Simulation summary

Task: estimate the r²SCAN molecular dynamics result for the recoil ejection of F from the surface of surface of amorphous InGaZnO₄, initially bare, with 6.0 HF per nm² added (F kicked along the outward surface normal with 6.129 eV, bonded by 1 F-Zn and 1 F-In bonds, 0.38 Å beneath the topmost atom, 1.16 nm² supercell, T = 0 K, single trajectory) (remark: the fragment may still share charge with the slab where its flight was stopped; a learned potential made the glass).
Answer: outward normal displacement of F at t = 6.98 fs 0.54 Å, outward normal displacement of F at t = 14.68 fs 1.07 Å, outward normal displacement of F at t = 21.92 fs 1.51 Å, outward normal displacement of F at t = 30.92 fs 2.00 Å, outward normal displacement of F at t = 41.42 fs 2.51 Å and outward normal displacement of F at t = 53.42 fs 3.04 Å

Task: estimate the collision-limit rate theory on r²SCAN-D4//ωB97X-D3(BJ) result for the homogeneous gas reaction Nb(CH₃)₃Cl₂ + SiCl₂ → Nb(SiCl₃)(CH₃)₃Cl (bond insertion) (remark: the same calculation in ωB97M-V missed its lab check on rates; no saddle was found, and the real rate may be far lower; may be far slower at low pressure).
Answer: log10 of an upper bound on the high-pressure-limit rate coefficient in cm³ molecule⁻¹ s⁻¹ at 100 °C -9.6, log10 of an upper bound on the high-pressure-limit rate coefficient in cm³ molecule⁻¹ s⁻¹ at 200 °C -9.5, log10 of an upper bound on the high-pressure-limit rate coefficient in cm³ molecule⁻¹ s⁻¹ at 300 °C -9.5 and log10 of an upper bound on the high-pressure-limit rate coefficient in cm³ molecule⁻¹ s⁻¹ at 400 °C -9.4